DFT results

Compound  Space group  System  Method  Remark  Result
Ga vacancy near the GaAs(110)/HfO2 interface  -  interface 2 (lower GaAs (110) vs HfO2), 5.0 Å into GaAs, site with 4 As bonds  TASK  one site in one model; a broken-symmetry spin state; the same calculation in HSE06 missed its lab check  effective correlation energy U_eff at charge state -2 0.34 eV
fluorine-on-oxygen substitutional defect in amorphous indium-gallium-zinc oxide (In:Ga:Zn molar ratio of 2:1:2)  -  site-averaged  r²SCAN  a learned potential made the glass; not checked against measurements; a lower hop is often missed; one hop doesn't show how mobile it is  lowest Em for one F hop, q = +1 1.41 eV
Si0.5Ge0.5(001)-2×1 (clean)  -  band of the Si-B stretch of BH2 bonded to Si (one mode per cell) at the reacting site after the step BH3(g) → BH2* + H* (at the two atoms of one dimer (bare Si and bare Si)), lateral cell size 2.5 nm²  r2SCAN+rVV10  not checked against measurements; the product may have lower forms  IR band intensity per simulation cell (electric field along the surface normal) 1.0 km/mol
hydrogen transfer to the surface (NH2* → NH* + H*) on tetragonal MoSi2(112) with Si termination and an initial Si adatom density of 16.9 nm⁻²  -  simulation cell of 1.24 nm² in the surface plane  harmonic transition-state theory on RPBE//rev-vdW-DF2  the surface itself rearranges; the layer rearranges into a lower form than its reference; the layer has a lower arrangement that the search missed; counts from the reactant's rearranged layer  log₁₀ of the forward rate constant kf (s⁻¹) at 200 °C 1.2; log₁₀ of the forward rate constant kf (s⁻¹) at 300 °C 3.2; log₁₀ of the forward rate constant kf (s⁻¹) at 400 °C 4.7
low-cristobalite SiO2(101) with 4.9 single silanol groups per square nanometre  -  reaction O-SiMe3* + Zr(NMe2)4 → O-Zr(NMe2)3* + SiMe3(NMe2) (inhibitor's displacement; following O-H* + SiMe3(NMe2) → O-SiMe3* + HNMe2; the grafted Si is bonded to one O of the surface), 1.63 nm² slab cell  ωB97M-V//r2SCAN+rVV10  not checked against measurements; a barrierless path may exist; other bonds change too; the saddle may be that of another motion  barrier for the back reaction of the adsorbed products 2.21 eV
cubic ZrC  Fm-3m  Au diffusing by the vacancy mechanism, substituting for C, as a complex with a vacant C site  PBEsol on r2SCAN geometries  the same calculation in r2SCAN missed its lab check  activation energy of diffusion at a fixed vacancy concentration 3.22 eV
Cl on O's site in amorphous Ga-Zn oxide (Ga:Zn = 1:1)  -  at an O site originally bonded to Ga at 1.86 Å, Ga at 1.87 Å, Zn at 1.93 Å, Fermi level at the conduction band minimum, against ½Cl2 and ½O2  r²SCAN  a learned potential made the glass; not checked against measurements; one site in one model  defect formation energy E^f[X^q] for q = +1 1.52 eV
monoclinic HfO2  P21/c  Os on Hf's site, charge +2, spin 1, about C1 symmetry, nucleus: O with 1 Os at 1.88 Å and 2 Hf at 2.22 to 2.26 Å, 1.88 Å from the atom with the most spin  PBEsol on HSE06 geometries  -  a_iso(¹⁷O) -4.70 MHz; ¹⁷O anisotropic hfi parameter (A∥ − a)/2 -8.27 MHz; oxygen-17 quadrupole coupling constant (QCC) -4.72 MHz; Voronoi atomic spin population ρ 0.153 electrons